Calculated properties

Compound; Space group; Functional; Calculated bandgap energy [eV]
Al2Ga3Sb3Se3; Pmm2; HSE06; 0.89